First-principles data

amorphous InGaZnO_x (In/Ga/Zn molar ratio 2/1/3), Zn atom (bonded to 4 O at 1.90 to 2.06 Å) (the lower in coupling of 2 such), quenched sample no. 5, free of defects
functional: HSE06 on r2SCAN geometries
remark: such values missed their lab check; a learned potential made the glass
C_Q (e²qQ/h) of ⁶⁷Zn: 19.0 MHz

amorphous InGaZnO_x (In/Ga/Zn molar ratio 2/1/2), Zn atom (bonded to 4 O at 1.96 to 2.06 Å), quenched sample no. 5, free of defects
functional: HSE06 on r2SCAN geometries
remark: such values missed their lab check; a learned potential made the glass
C_Q (e²qQ/h) of ⁶⁷Zn: 38.7 MHz

amorphous InGaZnO_x (In/Ga/Zn molar ratio 5/1/3), Zn atom (bonded to 4 O; to 5 O without the defect; 2.51 Å from the defect) at an O vacancy (charge +2; the missing O was bonded to 2 In and 2 Zn; nearest metals In at 2.3 Å, In at 2.5 Å, Zn at 2.5 Å, Zn at 2.7 Å and Zn at 2.8 Å)
functional: r²SCAN
remark: such values missed their lab check; a learned potential made the glass; includes a lasting rearrangement of the glass
C_Q (e²qQ/h) of ⁶⁷Zn: 20.0 MHz
asymmetry η_Q of the quadrupole coupling tensor: 0.83

indium zinc oxide (amorphous, 1 In per 5 Zn), Zn atom (bonded to 4 O; 2.41 Å from the defect) at interstitial H (charge +1; as a hydroxyl; nearest metals Zn at 2.4 Å, Zn at 2.4 Å, Zn at 2.5 Å, Zn at 2.6 Å and Zn at 2.7 Å)
functional: HSE06 on r2SCAN geometries
remark: such values missed their lab check; a learned potential made the glass; includes a lasting rearrangement of the glass; the sign means little, as η is near 1
C_Q (e²qQ/h) of ⁶⁷Zn: -26.6 MHz

indium zinc oxide (amorphous, 1 In per 2 Zn), Zn atom (bonded to 4 O at 1.91 to 2.00 Å), quenched sample no. 3, free of defects
functional: r²SCAN
remark: such values missed their lab check; a learned potential made the glass
C_Q (e²qQ/h) of ⁶⁷Zn: -16.8 MHz
asymmetry η_Q of the quadrupole coupling tensor: 0.61

indium zinc oxide (amorphous, 5 In per 1 Zn), Zn atom (bonded to 4 O at 1.91 to 2.15 Å), quenched sample no. 6, free of defects
functional: r²SCAN
remark: such values missed their lab check; a learned potential made the glass
C_Q (e²qQ/h) of ⁶⁷Zn: 21.3 MHz
asymmetry η_Q of the quadrupole coupling tensor: 0.48

amorphous InGaZnO_x (In/Ga/Zn molar ratio 2/3/1), Zn atom (bonded to 4 O; 3.46 Å from the defect) at an O vacancy (charge 0; the missing O was bonded to 1 In and 2 Ga; nearest metals In at 1.3 Å, Ga at 1.8 Å, Ga at 2.4 Å, In at 3.3 Å and Zn at 3.5 Å)
functional: r²SCAN
remark: such values missed their lab check; a learned potential made the glass
C_Q (e²qQ/h) of ⁶⁷Zn: -19.6 MHz
asymmetry η_Q of the quadrupole coupling tensor: 0.30

amorphous InGaZnO_x (In/Ga/Zn molar ratio 1/3/6), Zn atom (bonded to 4 O at 1.86 to 2.25 Å), quenched sample no. 8, free of defects
functional: HSE06 on r2SCAN geometries
remark: such values missed their lab check; a learned potential made the glass; the sign means little, as η is near 1
C_Q (e²qQ/h) of ⁶⁷Zn: -35.4 MHz

amorphous In-Ga-Zn oxide (In:Ga:Zn = 3:1:1), Zn atom (bonded to 4 O; 3.02 Å from the defect) at interstitial H (charge -1; as H on metal; nearest metals Zn at 1.6 Å, In at 1.9 Å, In at 2.3 Å, Zn at 3.0 Å and Zn at 3.5 Å)
functional: HSE06 on r2SCAN geometries
remark: such values missed their lab check; a learned potential made the glass; usually not the lowest form at this charge
C_Q (e²qQ/h) of ⁶⁷Zn: -13.5 MHz

amorphous Ga-Zn oxide (Ga:Zn = 1:2), Zn atom (bonded to 4 O at 1.92 to 2.10 Å), defect-free, quenched sample 7
functional: HSE06 on r2SCAN geometries
remark: such values missed their lab check; a learned potential made the glass; the sign means little, as η is near 1
C_Q (e²qQ/h) of ⁶⁷Zn: 19.0 MHz

amorphous InGaZnO_x (In/Ga/Zn molar ratio 1/1/2), Zn atom (bonded to 3 O and 1 H; to 4 O without the defect; 1.72 Å from the defect) at an O vacancy holding one H (charge +1; as H on metal; the missing O was bonded to 1 Ga and 3 Zn; nearest metals Zn at 1.8 Å, Zn at 1.8 Å, Zn at 2.2 Å, Ga at 2.7 Å and Zn at 3.3 Å)
functional: r²SCAN
remark: such values missed their lab check; a learned potential made the glass
C_Q (e²qQ/h) of ⁶⁷Zn: 24.9 MHz
asymmetry η_Q of the quadrupole coupling tensor: 0.11

amorphous In-Zn oxide (In:Zn = 1:3), Zn atom (bonded to 5 O; 3.75 Å from the defect) at an O vacancy holding one H (charge -1; as H on metal; the missing O was bonded to 1 In and 3 Zn; nearest metals In at 1.7 Å, Zn at 1.9 Å, Zn at 2.0 Å, Zn at 2.2 Å and Zn at 3.1 Å)
functional: HSE06 on r2SCAN geometries
remark: such values missed their lab check; a learned potential made the glass; it may ionize in a larger cell; metals trap two of the electrons, and in HSE06 such forms are almost never as stable as charge +1
C_Q (e²qQ/h) of ⁶⁷Zn: -14.6 MHz

amorphous InGaZnO_x (In/Ga/Zn molar ratio 1/1/4), Zn atom (with a share of the trapped electrons; neighbours O at 2.03, 2.03 and 2.04 Å; nearest metal Zn at 2.67 Å; 1.66 Å from the defect) at an O vacancy with one H 3.4 Å away (charge -1; as H on metal; the missing O was bonded to 1 Ga and 2 Zn; the metals nearest to the vacant site are Zn at 1.6 Å, Zn at 1.7 Å, Zn at 2.1 Å, Zn at 2.2 Å and Zn at 3.3 Å)
functional: r²SCAN
remark: such values missed their lab check; a learned potential made the glass; it may ionize in a larger cell; metals trap two of the electrons, and in HSE06 such forms are almost never as stable as charge +1; includes a lasting rearrangement of the glass
C_Q (e²qQ/h) of ⁶⁷Zn: 18.9 MHz
asymmetry η_Q of the quadrupole coupling tensor: 0.18

amorphous InGaZnO_x (In/Ga/Zn molar ratio 1/2/1), Zn atom (bonded to 4 O; 3.16 Å from the defect) at an O vacancy holding two H (charge +2; as one H on metal and a hydroxyl; the missing O was bonded to 2 Ga and 1 Zn; nearest metals Ga at 1.7 Å, Zn at 2.1 Å, Ga at 2.9 Å, Ga at 3.1 Å and Zn at 3.3 Å)
functional: r²SCAN
remark: such values missed their lab check; a learned potential made the glass; includes a lasting rearrangement of the glass
C_Q (e²qQ/h) of ⁶⁷Zn: -28.4 MHz
asymmetry η_Q of the quadrupole coupling tensor: 0.47

gallium zinc oxide (amorphous, 1 Ga per 5 Zn), Zn atom (bonded to 4 O; 3.49 Å from the defect) at interstitial H (charge +1; as a hydroxyl; nearest metals Zn at 2.4 Å, Zn at 2.6 Å, Zn at 3.1 Å, Ga at 3.1 Å and Zn at 3.1 Å)
functional: LAK on r2SCAN geometries
remark: such values missed their lab check; a learned potential made the glass
C_Q (e²qQ/h) of ⁶⁷Zn: 40.7 MHz

amorphous InGaZnO_x (In/Ga/Zn molar ratio 1/4/1), Zn atom (bonded to 4 O; 3.94 Å from the defect) at an O vacancy (charge +2; the missing O was bonded to 2 Ga and 1 Zn; nearest metals Zn at 2.0 Å, Ga at 2.4 Å, Ga at 3.0 Å, Zn at 3.5 Å and In at 3.6 Å)
functional: r²SCAN
remark: such values missed their lab check; a learned potential made the glass
C_Q (e²qQ/h) of ⁶⁷Zn: -19.4 MHz
asymmetry η_Q of the quadrupole coupling tensor: 0.30